First-principles data

Co_6 cluster on 1L-WSe2, unreacted with the surface by DFT-PBEsol (remark: the same calculation in r2SCAN+rVV10 missed its lab check; rests on an intact structure that is metastable against reacting with the surface) => energy of the heaped or upright form less the flat-lying form -2.20 eV